Simulation summary

According to SevenNet-0 (machine-learned potential), MgSnN2 (magnesium tin nitride) [R3m, #160] has a heat of formation of -0.27 eV per atom.

According to DFT (PBE), NaLi2H3 (sodium lithium hydride) [P-3m1, #164] (-1% [11-20] uniaxial strain) has an elastic strain energy of 0.204 meV/atom and a tension-positive uniaxial stress of -0.665 GPa.